{"compound": "La2Au4Ag3", "space_group": "Fmmm", "method": "PBEsol", "lowest optical phonon at the zone centre (negative if imaginary) [cm⁻¹]": 29.54}
{"compound": "In3Al2P2As3", "space_group": "Imm2", "method": "PBEsol", "lowest optical phonon at the zone centre (negative if imaginary) [cm⁻¹]": 44.31}
{"compound": "LaBiO4", "space_group": "C2/c", "method": "MACE-MPA-0 (machine-learned potential)", "lowest optical phonon at the zone centre (negative if imaginary) [cm⁻¹]": 88.05}
{"compound": "CrZn4", "space_group": "I4/m", "method": "MACE-MPA-0 (machine-learned potential)", "lowest optical phonon at the zone centre (negative if imaginary) [cm⁻¹]": 88.60}
{"compound": "Nb2Pt", "space_group": "I4/mcm", "method": "MACE-MPA-0 (machine-learned potential)", "lowest optical phonon at the zone centre (negative if imaginary) [cm⁻¹]": 78.96}
{"compound": "TiSiSb", "space_group": "P4/nmm", "method": "PBEsol", "lowest optical phonon at the zone centre (negative if imaginary) [cm⁻¹]": 122.0}
{"compound": "Hf3NbN4", "space_group": "R-3m", "method": "PBEsol", "lowest optical phonon at the zone centre (negative if imaginary) [cm⁻¹]": 96.52}
{"compound": "Ta5W4Al", "space_group": "P4/mmm", "method": "PBEsol", "lowest optical phonon at the zone centre (negative if imaginary) [cm⁻¹]": 48.69}
{"compound": "Ta3Mo4Cr", "space_group": "P4/mmm", "method": "SevenNet-0 (machine-learned potential)", "lowest optical phonon at the zone centre (negative if imaginary) [cm⁻¹]": 47.66}
{"compound": "BaInTaO5", "space_group": "C2/c", "method": "MACE-MPA-0+D3(BJ) (machine-learned potential)", "lowest optical phonon at the zone centre (negative if imaginary) [cm⁻¹]": 43.07}
{"compound": "Mg2Y3Au3Zn", "space_group": "Amm2", "method": "PBEsol", "lowest optical phonon at the zone centre (negative if imaginary) [cm⁻¹]": 65.43}
{"compound": "VNi3", "space_group": "P63/mmc", "method": "MACE-MPA-0 (machine-learned potential)", "lowest optical phonon at the zone centre (negative if imaginary) [cm⁻¹]": 134.1}
{"compound": "IrCo2Ni", "space_group": "P-6m2", "method": "PBEsol", "lowest optical phonon at the zone centre (negative if imaginary) [cm⁻¹]": 100.5}
{"compound": "FeIr5In4", "space_group": "P4/mmm", "method": "PBEsol", "lowest optical phonon at the zone centre (negative if imaginary) [cm⁻¹]": 42.41}
{"compound": "ScSbSe3", "space_group": "R3m", "method": "rev-vdW-DF2", "lowest optical phonon at the zone centre (negative if imaginary) [cm⁻¹]": 55.55}
{"compound": "Ta3Nb2Fe", "space_group": "Cmmm", "method": "PBEsol", "lowest optical phonon at the zone centre (negative if imaginary) [cm⁻¹]": 102.6}
{"compound": "perovskite YGaO3", "space_group": "Pnma", "method": "PBEsol", "lowest optical phonon at the zone centre (negative if imaginary) [cm⁻¹]": 102.8}
{"compound": "TiCo4Ge6", "space_group": "I-42m", "method": "MACE-MPA-0 (machine-learned potential)", "lowest optical phonon at the zone centre (negative if imaginary) [cm⁻¹]": 65.54}
{"compound": "BaNiGe", "space_group": "Cmce", "method": "MACE-MPA-0 (machine-learned potential)", "lowest optical phonon at the zone centre (negative if imaginary) [cm⁻¹]": 40.99}
{"compound": "Cd2ZnS2Te", "space_group": "Cm", "method": "Stillinger-Weber (force field)", "lowest optical phonon at the zone centre (negative if imaginary) [cm⁻¹]": 84.40}
{"compound": "Ag2InSe2S", "space_group": "Cc", "method": "PET-OMat-S (machine-learned potential)", "lowest optical phonon at the zone centre (negative if imaginary) [cm⁻¹]": 31.12}
{"compound": "Cd2SnBr6", "space_group": "C2/m", "method": "rVV10", "lowest optical phonon at the zone centre (negative if imaginary) [cm⁻¹]": 24.98}
{"compound": "Pt2NiAgAl6", "space_group": "P3m1", "method": "EAM (force field)", "lowest optical phonon at the zone centre (negative if imaginary) [cm⁻¹]": 16.03}
{"compound": "Fe3Pt2Ni5", "space_group": "P4/mmm", "method": "r2SCAN", "lowest optical phonon at the zone centre (negative if imaginary) [cm⁻¹]": 45.47}